First-principles data

r²SCAN predicts that ordered Mg0.375Zn0.625 in Cmmm, No. 65 has a number of electrons in occupied 3d states per Zn atom of 10 and a DOS-weighted average of E − EF over occupied Zn 3d states of -7.72 eV.
r2SCAN+U gives ZnFeRhO4 in Imma, No. 74 a number of electrons in occupied 3d states per Zn atom of 9.9, a mean energy of the filled zinc 3d states measured from the valence band edge of -5.84 eV, a number of electrons in occupied 3d states per Fe atom of 5.7, a mean energy of the filled iron 3d states measured from the valence band edge of -6.85 eV, a number of electrons in occupied 4d states per Rh atom of 7.3 and a mean energy of the filled rhodium 4d states measured from the valence band edge of -2.40 eV.
r²SCAN predicts that LaY2Pd9 in R-3m, No. 166 has a number of electrons in occupied 4d states per Pd atom of 9.3 and a DOS-weighted average of E − EF over occupied Pd 4d states of -2.88 eV.
r²SCAN predicts that Sc2NiAu3 in P4mm has a number of electrons in occupied 3d states per Sc atom of 1.9, a DOS-weighted average of E − EF over occupied Sc 3d states of -2.32 eV, a number of electrons in occupied 3d states per Ni atom of 9.0, a DOS-weighted average of E − EF over occupied Ni 3d states of -1.09 eV, a number of electrons in occupied 5d states per Au atom of 9.6 and a DOS-weighted average of E − EF over occupied Au 5d states of -4.87 eV.
r²SCAN gives MgGa3Sn in Pmmn, No. 59 a number of electrons in occupied 4s states per Ga atom of 1.3, a DOS-weighted average of E − EF over occupied Ga 4s states of -5.90 eV, a number of electrons in occupied 4p states per Ga atom of 2.2, a DOS-weighted average of E − EF over occupied Ga 4p states of -3.86 eV, a number of electrons in occupied 5s states per Sn atom of 1.6 and a DOS-weighted average of E − EF over occupied Sn 5s states of -6.48 eV.
r²SCAN predicts that K2SbF5 in Cmcm has a number of electrons in occupied 2p states per F atom of 5.7 and a mean energy of the filled fluorine 2p states measured from the valence band edge of -3.24 eV.
r²SCAN gives NaPb2IO6 in Fm-3m, No. 225 a number of electrons in occupied 6s states per Pb atom of 1.9, a mean energy of the filled lead 6s states measured from the valence band edge of -5.77 eV, a number of electrons in occupied 6p states per Pb atom of 0.9, a mean energy of the filled lead 6p states measured from the valence band edge of -2.77 eV, a number of electrons in occupied 5p states per I atom of 1.4 and a mean energy of the filled iodine 5p states measured from the valence band edge of -5.73 eV.
r²SCAN gives ScVRu2 in P4/mmm, No. 123 a number of electrons in occupied 3d states per Sc atom of 1.9, a DOS-weighted average of E − EF over occupied Sc 3d states of -2.69 eV, a number of electrons in occupied 3d states per V atom of 3.7, a DOS-weighted average of E − EF over occupied V 3d states of -2.46 eV, a number of electrons in occupied 4d states per Ru atom of 7.4 and a DOS-weighted average of E − EF over occupied Ru 4d states of -2.79 eV.
r²SCAN predicts that Zr6SiBi2 in P-62m, No. 189 has a number of electrons in occupied 4d states per Zr atom of 3.2, a DOS-weighted average of E − EF over occupied Zr 4d states of -1.98 eV, a number of electrons in occupied 3p states per Si atom of 3.0, a DOS-weighted average of E − EF over occupied Si 3p states of -3.24 eV, a number of electrons in occupied 6s states per Bi atom of 1.6 and a DOS-weighted average of E − EF over occupied Bi 6s states of -12.10 eV.
r2SCAN+rVV10 gives C12H9ClFNO3 in P-1, No. 2 a number of electrons in occupied 2p states per C atom of 2.6, a mean energy of the filled carbon 2p states measured from the valence band edge of -5.37 eV, a number of electrons in occupied 1s states per H atom of 0.7, a mean energy of the filled hydrogen 1s states measured from the valence band edge of -5.70 eV, a number of electrons in occupied 2p states per O atom of 4.7 and a mean energy of the filled oxygen 2p states measured from the valence band edge of -3.42 eV.
r²SCAN gives La7GeN5 in Cmcm, No. 63 a number of electrons in occupied 5d states per La atom of 1.6, a DOS-weighted average of E − EF over occupied La 5d states of -2.34 eV, a number of electrons in occupied 4f states per La atom of 0.2, a DOS-weighted average of E − EF over occupied La 4f states of -2.25 eV, a number of electrons in occupied 4s states per Ge atom of 1.4 and a DOS-weighted average of E − EF over occupied Ge 4s states of -7.82 eV.
r²SCAN predicts that CmTeF in P4/nmm, No. 129 has a number of electrons in occupied 6d states per curium atom of 1.6, an ε_6d − E_VBM (Cm, occupied states) of -4.00 eV, a number of electrons in occupied 5f states per curium atom of 7.1, an ε_5f − E_VBM (Cm, occupied states) of -3.58 eV, a number of electrons in occupied 5s states per Te atom of 1.7 and a mean energy of the filled tellurium 5s states measured from the valence band edge of -10.59 eV.
r2SCAN+rVV10 predicts that C9H6IN in P21/c, No. 14 has a number of electrons in occupied 2p states per C atom of 2.8, a mean energy of the filled carbon 2p states measured from the valence band edge of -5.04 eV, a number of electrons in occupied 1s states per H atom of 0.7, a mean energy of the filled hydrogen 1s states measured from the valence band edge of -6.07 eV, a number of electrons in occupied 2p states per N atom of 3.6 and a mean energy of the filled nitrogen 2p states measured from the valence band edge of -3.80 eV.
r2SCAN+rVV10 predicts that C13H9NO3 in P-1, No. 2 has a number of electrons in occupied 2p states per C atom of 2.7, a mean energy of the filled carbon 2p states measured from the valence band edge of -4.83 eV, a number of electrons in occupied 1s states per H atom of 0.7, a mean energy of the filled hydrogen 1s states measured from the valence band edge of -5.92 eV, a number of electrons in occupied 2p states per O atom of 4.5 and a mean energy of the filled oxygen 2p states measured from the valence band edge of -4.26 eV.
r²SCAN gives Ca3Cu4Si4 in Immm, No. 71 a number of electrons in occupied 3d states per Cu atom of 9.7, a DOS-weighted average of E − EF over occupied Cu 3d states of -3.51 eV, a number of electrons in occupied 3p states per Si atom of 3.7 and a DOS-weighted average of E − EF over occupied Si 3p states of -2.70 eV.
r²SCAN gives Y3NiGa3Sn2 in P-62m, No. 189 a number of electrons in occupied 4p states per Ga atom of 2.2, a DOS-weighted average of E − EF over occupied Ga 4p states of -3.43 eV, a number of electrons in occupied 5s states per Sn atom of 1.3, a DOS-weighted average of E − EF over occupied Sn 5s states of -7.85 eV, a number of electrons in occupied 5p states per Sn atom of 2.9 and a DOS-weighted average of E − EF over occupied Sn 5p states of -2.69 eV.
r²SCAN gives Zr2Rh4Ir2B in I4/mmm, No. 139 a number of electrons in occupied 2p states per B atom of 2.5 and a DOS-weighted average of E − EF over occupied B 2p states of -5.27 eV.
r²SCAN predicts that V2RhPd2Pt in Pmc21 has a number of electrons in occupied 3d states per V atom of 3.7, a DOS-weighted average of E − EF over occupied V 3d states of -2.05 eV, a number of electrons in occupied 4d states per Rh atom of 8.3, a DOS-weighted average of E − EF over occupied Rh 4d states of -3.03 eV, a number of electrons in occupied 4d states per Pd atom of 9.2 and a DOS-weighted average of E − EF over occupied Pd 4d states of -3.47 eV.
r2SCAN+U gives trivanadium heptoxide in C2/c, No. 15 a number of electrons in occupied 3d states per V atom of 2.9, a mean energy of the filled vanadium 3d states measured from the valence band edge of -4.30 eV, a number of electrons in occupied 2p states per O atom of 4.7 and a mean energy of the filled oxygen 2p states measured from the valence band edge of -3.73 eV.
r²SCAN predicts that Y2AuGe in P21/m, No. 11 has a number of electrons in occupied 4d states per Y atom of 2.0, a DOS-weighted average of E − EF over occupied Y 4d states of -2.42 eV, a number of electrons in occupied 5d states per Au atom of 9.5, a DOS-weighted average of E − EF over occupied Au 5d states of -5.32 eV, a number of electrons in occupied 4s states per Ge atom of 1.4 and a DOS-weighted average of E − EF over occupied Ge 4s states of -8.58 eV.
r²SCAN gives BaAu5Ga2 in Immm, No. 71 a number of electrons in occupied 5p states per Ba atom of 6.0, a DOS-weighted average of E − EF over occupied Ba 5p states of -13.56 eV, a number of electrons in occupied 5d states per Au atom of 9.7, a DOS-weighted average of E − EF over occupied Au 5d states of -4.48 eV, a number of electrons in occupied 4s states per Ga atom of 1.4 and a DOS-weighted average of E − EF over occupied Ga 4s states of -6.60 eV.
r²SCAN predicts that CaIr4Sn6 in I-42m, No. 121 has a number of electrons in occupied 5d states per Ir atom of 8.2, a DOS-weighted average of E − EF over occupied Ir 5d states of -3.31 eV, a number of electrons in occupied 5s states per Sn atom of 1.4, a DOS-weighted average of E − EF over occupied Sn 5s states of -8.17 eV, a number of electrons in occupied 5p states per Sn atom of 2.6 and a DOS-weighted average of E − EF over occupied Sn 5p states of -3.90 eV.
r²SCAN predicts that LaPd4Zn8 in I4/mmm has a number of electrons in occupied 5d states per La atom of 2.7, a DOS-weighted average of E − EF over occupied La 5d states of -2.56 eV, a number of electrons in occupied 4f states per La atom of 0.2, a DOS-weighted average of E − EF over occupied La 4f states of -2.31 eV, a number of electrons in occupied 4d states per Pd atom of 9.5 and a DOS-weighted average of E − EF over occupied Pd 4d states of -3.43 eV.
r2SCAN+rVV10 gives C10H13CuN3O7 in P-1, No. 2 a number of electrons in occupied 2p states per C atom of 2.6, a mean energy of the filled carbon 2p states measured from the valence band edge of -5.57 eV, a number of electrons in occupied 2p states per O atom of 4.9 and a mean energy of the filled oxygen 2p states measured from the valence band edge of -4.00 eV.